Calculated properties

Compound & Case & Method & Remark & Result \\
\hline
(101) surface of α-cristobalite SiO2 with 4.9 Q³ silanols/nm² & band of the antisymmetric C-H stretch of CH2 bonded to C and O (3 modes per cell) at the reacting site after the step O-H* + Hf(OEt)4 → O-Hf(OEt)3* + EtOH, 1.6 nm² supercell & DFT-PBEsol & the product may have lower forms & mean length of the stretching bonds 1.108 Å \\
β-Si3N4(0001) surface terminated with 6.0 NH2 and 6.0 NH per nm² & band of the N-H stretch of weakly hydrogen-bonded NH bonded to two Si (3 modes per cell) at the reacting site before the step N-H* + HfI4 → N-HfI3* + HI, 1.5 nm² supercell & r²SCAN+rVV10 & - & mean length of the stretching bonds 1.021 Å; Cartesian force constant between the bond's two atoms (along the bond) 38.1 eV/Å²; hydrogen-bond length from H to N 2.24 Å \\
amorphous InGaZnO4 with 6.9 OH per nm² & band of the O-H stretch of OH bonded to Ga (one mode per cell) at the reacting site before the step O-GaMe2* + H2O → O-GaMe(OH)* + CH4 (earlier: GaMe3 binds at O-H and loses Me as CH4), 1.2 nm² cell & r²SCAN+rVV10 & one small patch, and a learned potential made the glass & mean length of the stretching bonds 0.961 Å; Cartesian force constant between the bond's two atoms (along the bond) 50.3 eV/Å² \\
otherwise H-covered Si(110) & band of the Si-H stretch of SiH bonded to Ge and two Si (one mode per cell) beside the reacting site before the step SiHCl3(g) → SiHCl2* + Cl* (at two bonded surface atoms (bare Ge and bare Ge)), 1.3 nm² cell & r²SCAN+rVV10 & - & mean length of the stretching bonds 1.497 Å; Cartesian force constant between the bond's two atoms (along the bond) 15.6 eV/Å² \\
hydroxylated monoclinic HfO2(-111), with 2.3 terminal OH and 2.3 bridging OH per nm² & band of the symmetric Hf-O stretch of OH bonded to two Hf (mixed with the bend of OH bonded to two Hf; one mode per cell) at the reacting site after the step OH* + MeSO3H → O3SMe* + H2O, 1.3 nm² cell & r²SCAN+rVV10 & the product may have lower forms & mean length of the stretching bonds 2.136 Å; Cartesian force constant between the bond's two atoms (along the bond) 6.0 eV/Å² \\